DFT results

Compound  Space group  System  Functional  Remark  Result
ZrSnSTeSe2  -  sheet  DFT (LDA)  -  ΔEf -0.71 eV/atom
AlB2N3  P3m1  (11-20) surface, 5.5 Å film  PET-MAD-S 1.6 (machine-learned potential)  -  surface formation energy 0.51 J/m2
Hf₃Se₄Te₂  P3̄m1, #164  -  PBE+D3(BJ)  -  a-axis lattice constant 3.756 Å; unit-cell parameter c 18.84 Å
Pb₂Si(010) surface  Imm2, #44  film 13.9 angstroms in thickness  DFT-PBE  doubtful: the cells may differ in a second way, such as a distortion that only some of them made, so their differences needn't come from the stated change  surface formation energy -0.12 J/m2
GeSiO₄(001) surface  P2₁/c, #14  film 4.7 angstroms in thickness  DFT-PBEsol  -  mean NN distance 1.656 Å; distance between the top and bottom atomic planes of the slab 4.022 Å; minimum distance between any two atoms 1.616 Å
L12 PdAu₃(111) surface  Pm3̄m, #221  film 9.5 angstroms in thickness  DFT-PBE  -  workfunction 5.23 eV
rock salt lutetium bismuthide(001) surface  -  film 12.4 angstroms in thickness  DFT-PBE  -  surface formation energy 0.47 J/m2
RuPd₂NiGe₂(001) surface  P4̄m2, #115  film 6.4 angstroms in thickness  DFT-PBEsol  -  calculated VBM–CBM gap 0.00 eV